First-principles data

At the r²SCAN level, rhombohedral Sn₆AuPd₈ in R3̄, rhombohedral shows a ratio of absorption cross-section to particle volume for a small sphere suspended in water at wavelengths of 400 to 700 nm of 23 μm²/μm³ and a ratio of absorption cross-section to particle volume for a small sphere suspended in water at wavelengths of 700 to 1350 nm of 3.8 μm²/μm³.
At the r²SCAN level, Sc8As3Te4Se in R-3m shows a ratio of absorption cross-section to particle volume for a small sphere suspended in water at wavelengths of 400 to 700 nm of 13 μm²/μm³ and a ratio of absorption cross-section to particle volume for a small sphere suspended in water at wavelengths of 700 to 1350 nm of 12 μm²/μm³.
At the r²SCAN level, Ca3LaIn4 in R-3m shows a ratio of absorption cross-section to particle volume for a small sphere suspended in water at wavelengths of 400 to 700 nm of 19 μm²/μm³ and a ratio of absorption cross-section to particle volume for a small sphere suspended in water at wavelengths of 700 to 1350 nm of 6.4 μm²/μm³.
At the r²SCAN level, tetragonal Ga₂AuNiLa in P4/nmm, tetragonal shows a ratio of absorption cross-section to particle volume for a small sphere suspended in water at wavelengths of 400 to 700 nm of 23 μm²/μm³ and a ratio of absorption cross-section to particle volume for a small sphere suspended in water at wavelengths of 700 to 1350 nm of 5.5 μm²/μm³.
At the r2SCAN+rVV10 level, monoclinic La₅As₄Se in C2/m, monoclinic shows a ratio of absorption cross-section to particle volume for a small sphere suspended in water at wavelengths of 400 to 700 nm of 9.6 μm²/μm³ and a ratio of absorption cross-section to particle volume for a small sphere suspended in water at wavelengths of 700 to 1350 nm of 2.6 μm²/μm³.
At the r²SCAN level, TaV2W3 in P4/mmm shows a ratio of absorption cross-section to particle volume for a small sphere suspended in water at wavelengths of 400 to 700 nm of 12 μm²/μm³ and a ratio of absorption cross-section to particle volume for a small sphere suspended in water at wavelengths of 700 to 1350 nm of 4.8 μm²/μm³.
According to r²SCAN, tetragonal HfLaGe in I4/mmm, tetragonal has a ratio of absorption cross-section to particle volume for a small sphere suspended in water at wavelengths of 400 to 700 nm of 15 μm²/μm³ and a ratio of absorption cross-section to particle volume for a small sphere suspended in water at wavelengths of 700 to 1350 nm of 5.4 μm²/μm³.
At the r²SCAN level, Y3Zn9Ge2 in Immm shows a ratio of absorption cross-section to particle volume for a small sphere suspended in water at wavelengths of 400 to 700 nm of 13 μm²/μm³ and a ratio of absorption cross-section to particle volume for a small sphere suspended in water at wavelengths of 700 to 1350 nm of 4.6 μm²/μm³.
At the r²SCAN level, orthorhombic Pt₆HfSc₅ in Immm, orthorhombic shows a ratio of absorption cross-section to particle volume for a small sphere suspended in water at wavelengths of 400 to 700 nm of 31 μm²/μm³ and a ratio of absorption cross-section to particle volume for a small sphere suspended in water at wavelengths of 700 to 1350 nm of 5.9 μm²/μm³.
At the r²SCAN level, hexagonal Ta₄ZrS₈ in P6₃/mmc, hexagonal shows a ratio of absorption cross-section to particle volume for a small sphere suspended in water at wavelengths of 400 to 700 nm of 10 μm²/μm³ and a ratio of absorption cross-section to particle volume for a small sphere suspended in water at wavelengths of 700 to 1350 nm of 3.5 μm²/μm³.
According to r²SCAN, rhombohedral In₂Ag₄MgLa in R3̄m, rhombohedral has a ratio of absorption cross-section to particle volume for a small sphere suspended in water at wavelengths of 400 to 700 nm of 21 μm²/μm³ and a ratio of absorption cross-section to particle volume for a small sphere suspended in water at wavelengths of 700 to 1350 nm of 4.6 μm²/μm³.
At the r²SCAN level, monoclinic PtSbAs in P2₁/c, monoclinic shows a ratio of absorption cross-section to particle volume for a small sphere suspended in water at wavelengths of 400 to 700 nm of 7.8 μm²/μm³ and a ratio of absorption cross-section to particle volume for a small sphere suspended in water at wavelengths of 700 to 1350 nm of 2.1 μm²/μm³.